Co4Ba3Ge4 [I-43m], neutral Ba vacancy, 33-atom simulation cell by r2SCAN → mean outward shift of the defect site's first shell of neighbours -0.152 Å, largest shift of a host atom 0.239 Å
La2UO6 [P-3m1] by HISS+SOC → computed smallest direct gap 3.895 eV
AgAu5Ba8 [I-4], neutral Ag on the Au site (site 1 of 2), 28-atom simulation cell by r2SCAN → density of states within about 0.4 eV of the Fermi level 0.795 states/eV per atom
Ni3PdFe5Mn [P4mm] by PBEsol (remark: doubtful) → density of states within about 0.4 eV of the Fermi level 0.925 states/eV per atom, spin polarisation near the Fermi level -17.50 %, largest spin moment on one atom 2.671 μB
H2P2ZrO6 [P-3], freestanding sheet, 2-layer stack by rVV10 → cleavage energy 0.32 J/m2
Cu2HgSiSe2Te2 [Fmm2] by r2SCAN → lattice constant a 8.436 Å, lattice constant b 8.489 Å, lattice constant c 11.29 Å
Ni11CoFe4 [P4/mmm], Cu dopant on a Fe site (site 3 of 3), doped with 12.5% copper by SOGGA → density of states within about 0.4 eV of the Fermi level 0.863 states/eV per atom, spin polarisation near the Fermi level -57.41 %, net spin moment of the cell 36.95 μB, largest spin moment on one atom 2.843 μB
Ti6NO [R-3], F dopant on an O site, 1 out of 4 by PBEsol → substitution energy 2.29 eV
Ni4Co4Mn, (100)-oriented slab, thickness: approx. 11 Å, indexing: ordered cell, substitution: Pt for outermost Ni by HSEsol → density of states within about 0.2 eV of the Fermi level 0.219 states/eV per atom, spin polarisation near the Fermi level -5.76 %, largest spin moment on one atom 3.979 μB
W2La2O9 [P-1], Ba dopant on a W site (5-fold site), 1 out of 4 by r²SCAN50 → computed gap between filled and empty levels 6.596 eV, net spin moment of the cell 4 μB, largest spin moment on one atom 0.760 μB
IrLaSbO6(11-20) surface [P312], 10.6 Å thick by HSE06 → largest spin moment on one atom 0.718 μB
Sc2As [P4/nmm], (001) surface, 14.8 Å film by PBEsol → surface energy 1.18 J/m2
Cu4AgTi3 [Pmm2], neutral Cu vacancy (next to 4 Cu and 8 Ti), 32-atom cell, μi = μi(pure element) by HSE06 (remark: doubtful: it includes the strain energy of another functional's geometry) → defect formation energy 1.42 eV
FeAsO4 [C2], Sn substituting for Fe, 1 in 4 by PBEsol+DMFT → largest lasting moment of a d shell in the paramagnet 4.724 μB, largest instantaneous moment of a d shell 4.750 μB
TiCoScSi2(010) surface [C2/m], 5.8 Å thick by HSE06 → computed band gap 0.00 eV
CuZr2Si4(001) surface [Cmcm], 9.2 Å thick by LDA → density of states within about 0.2 eV of the Fermi level 0.474 states/eV per atom